Calculated properties

Task: estimate the r2SCAN+rVV10 result for the KBr(100)/Rb2CaH4(001) interface, fit 2.
Answer: work of separation 0.163 J/m², shortest distance across 3.05 Å and interface dipole 0.347 eV

Q: What does r2SCAN+rVV10 give for the ZrS2(0001)/InN(11-20) interface, fit 3?
A: The work of separation is 0.618 J/m², the shortest distance across is 2.02 Å and the interface dipole is 0.558 eV.

Q: What does r2SCAN+rVV10 give for the t-HfO2(100)/InP(110) interface?
A: The work of separation is 0.738 J/m², the shortest distance across is 2.07 Å and the interface dipole is -1.57 eV.

Task: estimate the r2SCAN+rVV10 result for the YNbO4(010)/LuNbO4(010) interface.
Answer: work of separation 2.08 J/m², shortest distance across 2.31 Å and interface dipole -0.154 eV